Calculated properties

compound  space group  system  functional  remark  result  measured
TiNiAl6  C2/m  ordering with C2/m symmetry, 83% of pairs unlike  MACE-MPA-0 (machine-learned potential)  -  heat of formation -0.3 eV per atom  -
CoPtSi  P4/nmm  -  PET-OMat-S (machine-learned potential)  without LO-TO splitting  highest optical phonon frequency at Γ 431 1/cm  -
MgPb3Hg2Te6  C2  -  DFT (PBEsol)  -  mean atomic volume 40 Å³/atom  -
CuCd2GaS4  I-42m  -1.5% uniaxial strain along [001]  r2SCAN meta-GGA  -  average electron effective mass 0.15 m0  -
Mn5Ge  P-62m  -  MACE-MPA-0 (machine-learned potential)  -  mean atomic volume 11 Å³/atom  -
C4H5I3O3  P-1  at 6 GPa  r²SCAN+D3(BJ)-ATM+SOC  -  mean atomic volume 12 Å³/atom  -
Y2Co5P2  P4/mmm  -  HSEsol  -  magnetic moment per atom 0.6 μB/atom  -
V2Mn3Al  P4/mmm  -  BLYP  doubtful  magnetic moment per atom 0.4 μB/atom  -
Ba2Cu2Te2Se  C2/m  -  HSE06 hybrid DFT  -  calculated direct band gap 2.069 eV  -
Ti2ZrPd4Ge2Si2  Immm  -  HSE06 hybrid DFT  -  calculated band-gap energy 0.0 eV  -
Sr4Ni5Pd3Sn2Ge6  Fmm2  -  HSE06 hybrid DFT  doubtful: it includes the strain energy of another functional's geometry  heat of formation -0.6 eV per atom  -
bcc Fe  Im-3m  -  MVS  -  magnetic moment per atom 2.6 μB/atom  saturation moment per atom 2.217 μB